Task: estimate the ωB97X-D3(BJ) result for gaseous SnBr3I⁺ (doublet, cation of: tribromoiodotin).
Answer: min. Sn-Br distance (centre to ligand) 2.377 Å, center-to-ligand d_max(Sn–Br) 2.473 Å, Sn–I distance 2.695 Å, smallest angle between two Sn–Br bonds at the same Sn atom 114 °, ∠(Br–Sn–Br)_max 119 ° and smallest Br–Sn–I valence angle 74 °

Task: estimate the ωB97X-D3(BJ) result for gaseous SnBr3I⁻ (doublet, anion of: tribromoiodotin).
Answer: min. Sn-Br distance (centre to ligand) 2.541 Å, center-to-ligand d_max(Sn–Br) 2.623 Å, Sn–I distance 2.864 Å, smallest angle between two Sn–Br bonds at the same Sn atom 100 °, ∠(Br–Sn–Br)_max 102 ° and smallest Br–Sn–I valence angle 104 °